r2SCAN+rVV10 predicts that Ba3Sr3Sb4As2 [P-62m] has an electron effective mass in the ab plane of 1.9 m0 and a c-axis electron effective mass of 0.051 m0. r2SCAN+rVV10 predicts that Bi3LaCa3 [P2_13] has a principal component of the electric field gradient at the lanthanum site of -3.14 ×10²¹ V/m², an asymmetry parameter of the electric field gradient at La of 0.00, a magnitude of the La quadrupole coupling constant of 15.7 MHz, a highest zero-field quadrupole resonance frequency of the La nuclei of 3.35 MHz, a principal component of the electric field gradient at the bismuth site of 16.4 ×10²¹ V/m² and an asymmetry parameter of the electric field gradient at Bi of 0.86. r2SCAN+rVV10 predicts that ZnCeRbTe3 [Cmcm] has a calculated band gap of 1.05 eV. r2SCAN gives AuPd8Si2 [Immm] a ⟨q_Bader⟩(Pd) of -0.17 e, a ⟨q_Bader⟩(Au) of -0.21 e and a ⟨q_Bader⟩(Si) of 0.80 e. r2SCAN gives Sc5Pt6Al [Immm] a real permittivity ε′ at 633 nm of -6.9 and an imaginary permittivity ε″ at 633 nm of 6.1. r2SCAN+U gives FeS2O6 [P-1] a magnetization M of 0.00 μB/atom. r2SCAN gives Cu3SrSi2 [C2/m] an unscreened free-carrier plasma energy ħω_p of 4.60 eV, a smallest principal Drude plasma energy ħω_p of 3.32 eV, a lowest-energy plasmon of 14.57 eV, a −ε1/ε2 at 633 nm of 0.37, a total solar absorptance of an opaque surface of 41 % and a VLT (10 nm film) of 38 %. r2SCAN+U shifted to the HSE06 gap predicts that NiMg30CaO32 [P4/mmm] has an energy at which direct absorption first reaches 1 per micrometre of 6.19 eV, a calculated absorption threshold measured from the band-gap energy of 0.87 eV, an energy at which direct absorption first reaches 10 per micrometre of 6.96 eV, a 589 nm absorption coefficient due to k-conserving transitions of 0.00 per μm and a limiting efficiency of a 0.5-micrometre-thick solar cell based on the direct absorption spectrum of 0.0 %.